{"compound": "Mo3Si (trimolybdenum silicide)", "space_group": "Pm-3n, No. 223", "method": "RPBE on rescaled r2SCAN geometries", "remark": "not checked against measurements", "bulk ballistic conductance per area at 300 K (along [010]) [×10¹⁵ S/m²]": 0.804}
{"compound": "three-Ga-backed N dangling-bond trap near SiO2 on polar-face GaN", "system": "1.0 Å into the GaN from interface 2, the N face, (000-1), of GaN against SiO2, total charge 0, reaction: N• + H2 → N-H + H", "method": "HISS", "remark": "one path at one site in one model; the reactants have a lower arrangement; not checked against measurements", "energy of the initial state relative to the neutral dangling bond alone and H2 in the gas [eV]": 0.75}
{"compound": "bare TiN(100) surface", "system": "surface Ti atom (bonded to 5 N, and to N of the adsorbate; 0.1 Å below the adsorbate-free surface's top heavy atom) beside intact adsorbed aniline, coverage 0.86 per nm²", "method": "RPBE ΔSCF on r2SCAN+rVV10 geometries", "remark": "its lab check passed, but had no case like this", "core-level Ti 2p3/2 binding-energy shift (relative to the substrate's own line) [eV]": 0.07}
{"compound": "a-In–Ga–Zn–O with cation ratio In:Ga:Zn = 1:1:4", "system": "O atom (bonded to 2 Ga and 2 Zn; 3.09 Å from the defect) at interstitial H (charge -1; as a hydroxyl; nearest metals Zn at 2.4 Å, Zn at 2.5 Å, Ga at 2.5 Å, Ga at 2.8 Å and In at 3.2 Å)", "method": "r²SCAN", "remark": "such values missed their lab check; a learned potential made the glass; it may ionize in a larger cell; metals trap two of the electrons, and in HSE06 such forms are almost never as stable as charge +1; includes a lasting rearrangement of the glass", "quadrupole coupling C_Q of ¹⁷O [MHz]": 4.66, "field-gradient asymmetry η": 0.21}
{"compound": "ZrRuP", "space_group": "Pnma", "system": "r2SCAN structure, axes b < a < c", "method": "LAK", "product ρλ of resistivity and mean free path (constant mean free path, along a) [×10⁻¹⁶ Ω m²]": 21.2, "product ρλ of resistivity and mean free path (constant mean free path, along b) [×10⁻¹⁶ Ω m²]": 18.3, "product ρλ of resistivity and mean free path (constant mean free path, along c) [×10⁻¹⁶ Ω m²]": 14.3, "product ρλ of resistivity and mean free path (constant mean free path, from the conductivity's mean over directions) [×10⁻¹⁶ Ω m²]": 17.5}
{"compound": "threefold-coordinated As with a dangling bond, bonded to one As, one Ga and one In, near the interface of Al2O3 on the As-terminated In0.5Ga0.5As(001) surface", "system": "1.3 Å into the In0.5Ga0.5As from interface 1, the upper As-terminated (001) face of In0.5Ga0.5As against Al2O3, total charge 0, reaction: As-H + H2O → As-OH + H2", "method": "HISS", "remark": "one path at one site in one model; an end point may not be fully relaxed; not checked against measurements", "energy of the initial state relative to the neutral passivated site alone and H2O in the gas [eV]": -0.31, "energy of the final state relative to the neutral passivated site alone and H2O in the gas [eV]": 0.39}
{"compound": "4H-carborundum", "space_group": "P6_3mc, No. 186", "system": "F–B defect pair (FC–BC), 4H polytype, charge +2, on the C site with 4 Si at 1.89 Å and the C site with 4 Si at 1.88 to 1.90 Å, atom: B with 4 Si at 1.84 to 1.97 Å, part of the defect", "method": "r2SCAN ΔSCF", "remark": "such values missed their lab check, which had only other elements", "core-level B 1s binding-energy shift (relative to B on Si's site at charge -1) [eV]": -2.32, "initial-state part of the B 1s shift (relative to B on Si's site at charge -1) [eV]": -2.06, "final-state (screening) part of the B 1s shift (relative to B on Si's site at charge -1) [eV]": -0.26}
{"compound": "Ge dangling-bond defect (three Si nearest neighbors) near the interface of SiO2 with (001)-oriented relaxed Si0.75Ge0.25", "system": "0.5 Å into the Si0.75Ge0.25 from interface 2, total charge 0, reaction: Ge• + H2 → Ge-H + H", "method": "RPBE", "remark": "one path at one site in one model; the end was held apart, and is no minimum; the same calculation in HSE06 missed its lab check", "reaction energy (final less initial state) [eV]": 1.62}
{"compound": "reaction 1/2 [NiCl2]2(g) + 1/3 SiH3CH3(g) → Ni(s) + 1/3 SiCl3CH3(g) + HCl(g)", "method": "optB88-vdW//rev-vdW-DF2", "remark": "this method missed its lab check, putting depositions too far uphill", "electronic reaction energy [eV]": -1.65, "reaction free energy with each gas at 1 bar (200 °C) [eV]": -1.75, "reaction free energy with each gas at 1 bar (300 °C) [eV]": -1.77, "reaction free energy with each gas at 1 bar (400 °C) [eV]": -1.80}
{"compound": "the aqueous cleavage of the Si-N bond of Si(OH)3-N(SiH3)2 (a cluster model of silicon nitride) by HCl", "system": "3 further explicit waters, etchant at 1 mol/L, its parts already together, direct path with no adduct", "method": "ωB97M-V/C-PCM//B3LYP-D4", "remark": "this method missed its lab check", "Gibbs energy of the reactant complex relative to the separated reactants (25 °C) [kJ/mol]": 17.2, "Gibbs energy of the transition state relative to the separated reactants (Si-Cl forms and Si-N breaks, 25 °C) [kJ/mol]": 50.5, "Gibbs energy of the product complex relative to the separated reactants (25 °C) [kJ/mol]": 19.5}
{"compound": "I⁺ elimination from MoCl3I⁺ in vacuum to yield MoCl3", "method": "ωB97M-V//ωB97X-D3(BJ)", "remark": "not checked against measurements; includes a large, rough spin-orbit shift", "dissociation energy at 0 K [eV]": 3.53}
{"compound": "a-In–Ga–Zn–O with cation ratio In:Ga:Zn = 3:1:2", "system": "O atom (neighbours Zn at 1.89 Å (which has 4 O), Zn at 1.91 Å (5 O), In at 2.10 Å (6 O); 3.59 Å from the defect) at an O vacancy holding one H (charge -1; as H on metal; the missing O was bonded to 3 In and 1 Zn; nearest metals In at 1.7 Å, In at 2.1 Å, In at 2.5 Å, In at 2.7 Å and Zn at 3.7 Å)", "method": "HSE06 ΔSCF on r2SCAN geometries", "remark": "not checked against measurements; a learned potential made the glass; it may ionize in a larger cell; metals trap two of the electrons, and in HSE06 such forms are almost never as stable as charge +1; without the cell's charged background, about 0.2 eV higher per unit of positive charge", "core-level O 1s binding-energy shift (relative to its element's mean in the defect-free film) [eV]": -0.89}
{"compound": "ZrN (zirconium(III) nitride)", "space_group": "Fm-3m, No. 225", "system": "Ru at the N position (RuN)", "method": "r²SCAN", "remark": "not checked against measurements", "solution energy (against bulk Ru and N2) [eV]": 7.06}
{"compound": "α-cristobalite SiO2(101) surface with 4.9 single silanol groups per nm²", "system": "N atom (in C4H13N2Si; bonded to 2 C and Si) of the adsorbed product of the step O-H* + SiH(NMe2)3 → O-SiH(NMe2)2* + HNMe2, coverage 0.61 per nm²", "method": "r2SCAN+rVV10", "remark": "the product may have lower forms", "bond length N-C [Å]": 1.45, "bond length N-Si [Å]": 1.69, "height above the adsorbate-free surface's top heavy atom [Å]": 2.2}
{"compound": "NbSi2", "space_group": "P6222", "system": "free-standing 0.66 nm thick (0001) film, 3 atomic layers, 300 K, current along [10-10]", "method": "r²SCAN", "remark": "not checked against measurements", "ballistic conductance per width [G₀/nm]": 4.78, "ballistic conductance per cross-sectional area [×10¹⁵ S/m²]": 0.562, "ratio to the bulk's ballistic conductance per area": 1.63, "ratio to the bulk's conductivity (at the same constant relaxation time)": 1.36}
{"compound": "gas-phase reaction B(iPr)3 → B(iPr)2 + iPr", "method": "a collision-limit estimate on ωB97M-V//PBE0-D3(BJ)", "remark": "not checked against measurements", "log10 of an upper bound on the high-pressure rate constant in s⁻¹ (200 °C)": -23.7, "log10 of an upper bound on the high-pressure rate constant in s⁻¹ (300 °C)": -15.8, "log10 of an upper bound on the high-pressure rate constant in s⁻¹ (400 °C)": -10.3}